Calculated properties

## cubic yttria (Ia-3), temperature: 300
r2SCAN results
r2SCAN-BTE phonon thermal conductivity at 300 K, maximised over all directions: 13.30 W/mK
isotope-pure κph at T = 300 K, averaged over directions (BTE, r2SCAN): 13.38 W/mK
r2SCAN BTE 4ph share of heat-carrying phonon scattering at T = 300 K: 1.9 %
Λ at κ_cum/κL = 0.5 (r2SCAN phonon BTE, 300 K): 131.7 nm
lattice thermal conductivity κa at 300 K from r2SCAN BTE calculations: 13.30 W/mK
phonon thermal conductivity along b at 300 K from r²SCAN Boltzmann transport calculations: 13.30 W/mK
measured: thermal conductivity 14 W/(m K) (293 K)

## Lu2S3 (R-3c), temperature: 300
r2SCAN results
r2SCAN-BTE phonon thermal conductivity at 300 K, maximised over all directions: 7.66 W/mK
isotope-pure κph at T = 300 K, averaged over directions (BTE, r2SCAN): 6.58 W/mK
r2SCAN BTE 4ph share of heat-carrying phonon scattering at T = 300 K: 5.9 %
Λ at κ_cum/κL = 0.5 (r2SCAN phonon BTE, 300 K): 117.4 nm
lattice thermal conductivity κa at 300 K from r2SCAN BTE calculations: 6.02 W/mK
phonon thermal conductivity along b at 300 K from r²SCAN Boltzmann transport calculations: 6.02 W/mK

## LiIn4P3TeS (Imm2), temperature: 300
r²SCAN+rVV10 results
r2SCAN-BTE phonon thermal conductivity at 300 K, maximised over all directions: 15.81 W/mK
isotope-pure κph at T = 300 K, averaged over directions (BTE, r2SCAN): 11.56 W/mK
r2SCAN BTE 4ph share of heat-carrying phonon scattering at T = 300 K: 22.0 %
Λ at κ_cum/κL = 0.5 (r2SCAN phonon BTE, 300 K): 84.3 nm
lattice thermal conductivity κa at 300 K from r2SCAN BTE calculations: 14.56 W/mK
phonon thermal conductivity along b at 300 K from r²SCAN Boltzmann transport calculations: 15.81 W/mK

## ScSbO4 (Cmmm), temperature: 300
r2SCAN results
r2SCAN-BTE phonon thermal conductivity at 300 K, maximised over all directions: 51.17 W/mK
isotope-pure κph at T = 300 K, averaged over directions (BTE, r2SCAN): 33.71 W/mK
r2SCAN BTE 4ph share of heat-carrying phonon scattering at T = 300 K: 3.4 %
Λ at κ_cum/κL = 0.5 (r2SCAN phonon BTE, 300 K): 59.2 nm
lattice thermal conductivity κa at 300 K from r2SCAN BTE calculations: 29.65 W/mK
phonon thermal conductivity along b at 300 K from r²SCAN Boltzmann transport calculations: 19.74 W/mK